First-principles data

An argon interstitial defect in ordered Ga₀.₁₂₅Al₀.₈₇₅N [Cm] (chemically ordered alloy, elemental reservoirs (Δμi = 0 for all species)) was studied in hybrid DFT (HSE06) (remark: a lower state may be missing; the guest may have taken a host atom's site; not checked against measurements), where its ΔEf(q = +3) with the Fermi energy at the VBM equals 6.48 eV. Within DFT (r2SCAN), a Zn atom (bonded to 4 O; 3.77 Å from the defect) at an O vacancy holding one H (charge +1; as H on metal; the missing O was bonded to 2 In and 2 Zn; nearest metals Zn at 1.7 Å, In at 2.0 Å, In at 2.6 Å, Zn at 2.8 Å and Zn at 3.0 Å) in amorphous InGaZnO_x (In/Ga/Zn molar ratio 5/1/6) (remark: such values missed their lab check; a learned potential made the glass; the sign means little, as η is near 1) is found to have a C_Q(⁶⁷Zn) of -11.9 MHz and an electric field gradient asymmetry parameter of 0.90. Within LAK on r2SCAN geometries, an O atom (bonded to 2 In and 2 Zn; 3.01 Å from the defect) at an O vacancy with one H 2.3 Å away (charge -1; as H on metal; the missing O was bonded to 1 In and 3 Zn; the metals nearest to the vacant site are In at 1.9 Å, Zn at 2.0 Å, Zn at 2.2 Å, Zn at 2.2 Å and In at 3.0 Å) in amorphous In-Zn-O with In:Zn = 1:1 (remark: such values missed their lab check; a learned potential made the glass; it may ionize in a larger cell; metals trap two of the electrons, and in HSE06 such forms are almost never as stable as charge +1) is found to have a ¹⁷O C_Q of 1.89 MHz. Within rev-vdW-DF2, SiCl₄* dissociation to SiCl₃* + Cl* over Si-precovered, Si-terminated CoSi₂(111) (16.1 adatoms/nm²) (1.12 nm² surface supercell) (remark: this method missed its lab check on clean surfaces' barriers) is found to have an ETS − EIS, with the adsorbed reactant as initial state of 0.74 eV and an apparent activation energy relative to the gas-phase reactant of 0.37 eV. Within DFT (r2SCAN), La-substituted Hf site at the (1̄11) twin boundary of monoclinic-phase HfO₂ (substituting on the most open Hf site, charge -1, one solute atom per 1.32 nm²) (remark: not checked against measurements; no finite-size charge correction; the two grains differ in potential) is found to have a bulk-to-segregation-site energy difference for the solute, substitutional in bulk HfO₂ as reference (negative = exothermic segregation) of -0.67 eV. Within HSE06-D3(BJ), the band of the O-H stretch of weakly hydrogen-bonded OH bonded to Hf and Si (one mode per cell) at the reacting site after the step O-HfBr3* + NH3 → O-HfBr2(NH2)* + HBr (earlier: HfBr4 binds at O-H and loses Br as HBr) on alpha-cristobalite SiO₂ (101) surface carrying 4.9 × 10¹⁴ single silanols/cm² (1.6 nm² supercell) (remark: not checked against measurements; the product may have lower forms) is found to have an IR intensity per cell with the field normal to the surface of 19 km/mol. Within r2SCAN+rVV10, the band of the C-H stretch of CH3 bonded to Si (the higher in wavenumber of 2 such; one mode per cell) at the reacting site after the step SiMe3(NMe2) → SiMe3* + NMe2* on clean β-Si₃N₄(0001) slab (1.5 nm² supercell) (remark: not checked against measurements; the product may have lower forms) is found to have an IR intensity per cell with the field normal to the surface of 0.0 km/mol. Within ωB97M-V//ωB97X-D3(BJ), the gas-phase dissociation WOCl4(NCMe)⁻ (in loosely held pieces) → WCl4(NCMe)⁻ (rearranged) + O (NCMe: acetonitrile) (remark: not checked against measurements; the ion may have a lower form) is found to have an energy of dissociation at 0 K of 6.93 eV. A free-standing 1.09 nm thick (112) film of NbP [I41md] (10 atomic layers, unlike faces with the top one Nb-terminated, with 3.4 F atoms/nm² adsorbed in an ordered layer on the top face, 300 K, current along [11-1]) was studied in PBEsol + non-self-consistent spin-orbit coupling on rescaled r2SCAN geometries (remark: not checked against measurements; functionals differ widely on its moments), where its ballistic Landauer conductance per unit width at μ − EF = -0.2 eV equals 1.84 G₀/nm, its ballistic Landauer conductance per unit width at μ − EF = -0.1 eV equals 2.12 G₀/nm, its ballistic Landauer conductance per unit width at μ − EF = +0.1 eV equals 2.49 G₀/nm and its ballistic Landauer conductance per unit width at μ − EF = +0.2 eV equals 2.53 G₀/nm. Within r2SCAN-D4//ωB97X-D3(BJ), the gas-phase oxidative addition Rh(acac) + Cl2 → Rh(acac)Cl2 (acac: acetylacetonate) (remark: the same calculation in ωB97M-V missed its lab check on transition metals' reaction enthalpies; a ground state's spin is unsure) is found to have a molar reaction enthalpy ΔrH at T = 298 K of -397.9 kJ mol⁻¹. interstitial H in a non-crystalline In-Ga-Sn mixed oxide (In:Ga:Sn = 1:1:1 by moles of metal) (averaged over sites) was studied in HSE06 (relaxed in HSE06) (remark: a learned potential made the glass; not checked against measurements; the RPA puts such levels lower in energy; some of its traps are shallow in r2SCAN, and may ionise in a larger cell), where its transition level (−/+) below Ec equals -0.60 eV and its position of the +1/-1 charge-state transition below the conduction band bottom, once each charge state has taken any downhill hop equals -0.61 eV. An O atom (bonded to 2 In, 1 Ga and 1 Zn; 2.87 Å from the defect) at an O vacancy holding one H (charge -1; as H on metal; the missing O was bonded to 3 In and 1 Zn; nearest metals In at 1.8 Å, In at 2.1 Å, Zn at 2.2 Å, In at 2.3 Å and Ga at 3.2 Å) in amorphous InGaZnO_x (In/Ga/Zn molar ratio 2/1/1) was studied in DFT (r2SCAN) (remark: such values missed their lab check; a learned potential made the glass; it may ionize in a larger cell; metals trap two of the electrons, and in HSE06 such forms are almost never as stable as charge +1), where its ¹⁷O C_Q equals -3.50 MHz and its electric field gradient asymmetry parameter equals 0.66.